First-principles data

| compound | space group | functional | remark | calculated band gap [eV] |
|---|---|---|---|---|
| Al1 Ge1 Re1 | P4/nmm, No. 129 | hybrid DFT (HSE06) | - | 0.75 |
| Li1 Sm1 Te2 | R-3m, No. 166 | r²SCAN+rVV10 | 4f levels left out | 1.06 |
| K2TeO4 | P21/c | hybrid DFT (HSE06) | - | 4.11 |
| Al1 Nb6 Sb1 | Pm-3, No. 200 | DFT (r2SCAN) | - | 0.00 |